First-principles data

compound	system	theory	remark	lower-bound estimate of the decadic logarithm of the uptake-rate ratio of TiN(100) to Al₂O₃ at 250 °C	upper end of the estimated range of log10 of the TiN(100)-to-Al₂O₃ uptake rate ratio at 250 °C
bare (100) face of TiN vs. amorphous Al₂O₃ with 7.2 OH per nm²	initial uptake of MoOCl4 after the inhibitor acetic acid (100 Pa; a full layer wherever it stays), 10 Pa precursor partial pressure	transition-state theory on optB88-vdW//r2SCAN+rVV10 (no better than guessing on published processes)	r2SCAN+rVV10 missed its lab check on sticking probabilities; first steps on ideal surfaces, not a film's selectivity; one patch of a glass that a learned potential made; the limits are for a further step that takes 1 s or no time; the slab has a lower form; this approach missed its lab check on selectivity; uptake on TiN(100) is rough	15.3	21.3